Calculations on MgBi₂S₄ [R3̄m] with r2SCAN+rVV10 shifted to the HSE06 gap yield a calculated onset energy in excess of the band gap Eg of 0.55 eV, an E_onset (direct absorption, α = 10/μm) of 2.83 eV, a coefficient of direct absorption for 589 nm light of 0.54 per μm and a maximum theoretical PV efficiency for a 0.5-micrometer-thick absorber (direct absorption only) of 16.5 %.